[r2SCAN+SOC] rhombohedral RhPt₃Pd₃ [#148]: near-Fermi-level density of states (DOS, window half-width ≈ 0.4 eV) = 1.487 states/eV per atom
[PBEsol] tetragonal ScZn₂Ga₂ [#139]: softest optical mode frequency at q = 0 (negative if unstable) = 75.22 1/cm